Compound	Case	Method	Remark	Quadrupole coupling C_Q of ¹⁷O [MHz]
non-crystalline In–Ga–Zn oxide with [In]:[Ga]:[Zn] = 1:4:1	O atom (bonded to 1 In and 2 Ga; 2.80 Å from the defect) at interstitial H (charge +1; as a hydroxyl; nearest metals Ga at 2.4 Å, Ga at 2.6 Å, In at 2.6 Å, Zn at 2.8 Å and In at 3.3 Å)	HSE06 on r2SCAN geometries	such values missed their lab check; a learned potential made the glass; includes a lasting rearrangement of the glass	6.27